First-principles data

1. clean Ru(0001) vs. amorphous Ta$_2$O$_5$ with 4.7 OH/nm², initial uptake of bis(ethylcyclopentadienyl)ruthenium after the inhibitor (dimethylamino)trimethylsilane (100 Pa; a layer with a one-molecule gap in each cell wherever it stays), precursor partial pressure 10 Pa: transition-state theory on r2SCAN+rVV10 (no better than guessing on published processes) (remark: this method missed its lab check on sticking probabilities; first steps on ideal surfaces, not a film's selectivity; one patch of a glass that a learned potential made; the slab has a lower form; this approach missed its lab check on selectivity; uptake on Ru(0001) may be too high) log10 of the uptake rate on Ru(0001) over that on Ta2O5 (150 °C) 29.1